Computed values

W3MoO12 [P4]
functional: DFT (PBEsol)
formation energy from the elements: -2.16 eV per atom

Ba2SnTiO6 [Fm-3m]
functional: DFT (PBE)
formation energy from the elements: -2.64 eV per atom